Calculated properties

HSE06 on r²SCAN geometries predicts that an O atom (bonded to 1 In and 2 Ga; 3.00 Å from the defect) at interstitial H (charge -1; as H on metal; nearest metals In at 1.9 Å, In at 2.0 Å, Zn at 2.2 Å, Ga at 3.2 Å and Zn at 3.3 Å) in amorphous InGaZnO4 with a low mass density of 5.53 g cm⁻³ (remark: such values missed their lab check; a learned potential made the glass; usually not the lowest form at this charge; the sign means little, as η is near 1) has a C_Q(¹⁷O) of 4.91 MHz.